Computed values

Q: What does GGA-PBEsol give for the (010) surface of BaAg (Pnma) (9.7 Å film)?
A: The work function is 2.60 eV.

Task: estimate the PET-OMAD-S (machine-learned potential) result for Zn4Ga (C2/m).
Answer: polycrystalline shear modulus in the Voigt-Reuss-Hill approximation 12.60 GPa, E_Hill 35.82 GPa, VRH Poisson's ratio 0.421, aggregate compressional wave velocity VP 3.539 km/s, S-wave velocity of the polycrystalline material 1.305 km/s and Debye temperature from elastic constants 179.4 K

Q: What does HSE12 give for MoSi2-type Al2Os?
A: The calculated direct gap Eg,dir is 2.374 eV.

Q: What does r2SCAN+rVV10 give for Hf6MnN2V (Amm2)?
A: The magnetization M is 0.57 μB per atom.

Task: estimate the PET-MAD-S 1.6 (machine-learned potential) result for InMgSc2 (C2/m).
Answer: volume 22.5 Å³/atom

Q: What does rMS-RPBEl give for a CuTiW(100) slab (P4/nmm) (7.8 Å thick layer)?
A: The calculated electronic band gap is 0.00 eV.

Task: estimate the HSE03 result for a Fe5Ni(010) slab (C2/m) (14.6 Å thick layer) (remark: not the ground state).
Answer: magnetization M 2.55 μB per atom

Q: What does GGA-PBEsol give for an AgGeP3Si(010) slab (Cm) (7.5 Å thick layer)?
A: The IP is 5.25 eV.